| Compound | Case | Theory | Remark | Result |
|---|---|---|---|---|
| H at an O vacancy site in amorphous In Sb oxide with In and Sb in the atomic ratio 5:1 | average over sites | HSE06 + transition-state theory with r2SCAN prefactors | a learned potential made the glass; not checked against measurements; in r2SCAN it would probably ionise first at some sites | log10 rate constant (s⁻¹) at 100 °C for transfer of H from metal to oxygen forming OH, lowest-barrier path, charge state +1 1.7; log10 rate constant (s⁻¹) at 250 °C for transfer of H from metal to oxygen forming OH, lowest-barrier path, charge state +1 4.9; log10 rate constant (s⁻¹) at 400 °C for transfer of H from metal to oxygen forming OH, lowest-barrier path, charge state +1 6.7 |
| Cl_i in a-In-Ga-Zn-O (In:Ga:Zn = 5:1:6) | average over sites | r2SCAN + transition-state theory | a learned potential made the glass; not checked against measurements; a lower hop is often missed; one hop doesn't show how mobile it is | lg of the lowest-barrier Cl migration-hop rate in s⁻¹, charge -1, at 100 °C -8.0; lg of the lowest-barrier Cl migration-hop rate in s⁻¹, charge -1, at 250 °C -1.9; lg of the lowest-barrier Cl migration-hop rate in s⁻¹, charge -1, at 400 °C 1.4 |
| an O vacancy holding two H in amorphous In-Ga-Zn oxide (In:Ga:Zn = 1:4:1) | mean over sites | HSE06 (relaxed in HSE06) + transition-state theory with r2SCAN prefactors | a learned potential made the glass; not checked against measurements | log10 of the hop rate (s⁻¹) for the lowest-barrier H jump between metal atoms, charge state 0, 100 °C 1.3 |
| H at an O vacancy site in amorphous In Ga oxide with In and Ga in the atomic ratio 2:1 | average over sites | HISS + transition-state theory with r2SCAN prefactors | a learned potential made the glass; not checked against measurements; in r2SCAN it would probably ionise first at some sites | log10 of the hop rate (s⁻¹) for the lowest-barrier H jump between metal atoms, charge state +1, 100 °C -10.4; log10 of the hop rate (s⁻¹) for the lowest-barrier H jump between metal atoms, charge state +1, 250 °C -3.6; log10 of the hop rate (s⁻¹) for the lowest-barrier H jump between metal atoms, charge state +1, 400 °C 0.1 |
| H_i in a-In-Sn-Zn-O (In:Sn:Zn = 4:1:1) | average over sites | HSE06 (relaxed in HSE06) + transition-state theory with r2SCAN prefactors | a learned potential made the glass; not checked against measurements | log10(k/s⁻¹) for the lowest-barrier proton transfer between O atoms at 100 °C, q = +1 6.5; log10(k/s⁻¹) for the lowest-barrier proton transfer between O atoms at 250 °C, q = +1 8.3 |
| O_i in a-In-Ga-Zn-O (In:Ga:Zn = 10:1:1) | average over sites | HSE06 (relaxed in HSE06) + transition-state theory with r2SCAN prefactors | a learned potential made the glass; not checked against measurements; it may sooner change its charge at most sites; a lower hop is often missed | log10 of the lowest-barrier rate, s⁻¹, for relocating the O-O bond onto another O pair, charge state 0, T = 100 °C -6.4; log10 of the lowest-barrier rate, s⁻¹, for relocating the O-O bond onto another O pair, charge state 0, T = 250 °C -0.8; log10 of the lowest-barrier rate, s⁻¹, for relocating the O-O bond onto another O pair, charge state 0, T = 400 °C 2.4 |
| one H atom captured in an O vacancy in a-AlSnZnO_x (Al:Sn:Zn = 1:2:4) | average over sites | r2SCAN + transition-state theory | a learned potential made the glass; not checked against measurements | log10 rate constant (s⁻¹) at 100 °C for transfer of H from metal to oxygen forming OH, lowest-barrier path, charge state +1 -1.5; log10 rate constant (s⁻¹) at 250 °C for transfer of H from metal to oxygen forming OH, lowest-barrier path, charge state +1 2.7; log10 rate constant (s⁻¹) at 400 °C for transfer of H from metal to oxygen forming OH, lowest-barrier path, charge state +1 5.2 |
| H interstitial in amorphous In-Zn-O (In:Zn = 1:5) | average over sites | DD-PBE0 + transition-state theory with r2SCAN prefactors | a learned potential made the glass; not checked against measurements; in r2SCAN it would probably ionise first at some sites; a larger cell would probably lower r2SCAN's barrier at some sites | log10 of the hop rate (s⁻¹) for the lowest-barrier H jump between metal atoms, charge state -1, 100 °C 0.2 |
| interstitial O in amorphous In-Zn oxide (In:Zn = 5:1) | mean over sites | HSE06 (relaxed in HSE06) + transition-state theory with r2SCAN prefactors | a learned potential made the glass; not checked against measurements; it may sooner change its charge at most sites; a lower hop is often missed | log10 of the lowest-barrier rate, s⁻¹, for relocating the O-O bond onto another O pair, charge state 0, T = 100 °C -7.0; log10 of the lowest-barrier rate, s⁻¹, for relocating the O-O bond onto another O pair, charge state 0, T = 250 °C -1.2; log10 of the lowest-barrier rate, s⁻¹, for relocating the O-O bond onto another O pair, charge state 0, T = 400 °C 2.0 |
| interstitial H in amorphous In-Sn oxide (In:Sn = 1:1) | mean over sites | HSE06 (relaxed in HSE06) + transition-state theory with r2SCAN prefactors | a learned potential made the glass; not checked against measurements; in r2SCAN it would probably ionise first at some sites; a larger cell would probably lower r2SCAN's barrier at some sites | log10 of the hop rate (s⁻¹) for the lowest-barrier H jump between metal atoms, charge state -1, 100 °C 2.4; log10 of the hop rate (s⁻¹) for the lowest-barrier H jump between metal atoms, charge state -1, 250 °C 5.5; log10 of the hop rate (s⁻¹) for the lowest-barrier H jump between metal atoms, charge state -1, 400 °C 7.2 |